Simulation summary

Ga dangling bond with three N back-bonds and added SH near the SiO2 interface on the polar faces of Al0.25Ga0.75N, site in Al0.25Ga0.75N, distance to interface 1 = 0.6 Å, Al0.25Ga0.75N(0001) metal face next to SiO2 / HISS (remark: one site in one model; a lower structure may be missing; the passivant also bonds to other atoms; the passivant doesn't stay bonded at the defect; the defect moves or rebonds away from this site; its depth differs with its charge; the same calculation in HSE06 missed its lab check) / ε(+2/+1) − E_VBM, Al0.25Ga0.75N: 1.49 eV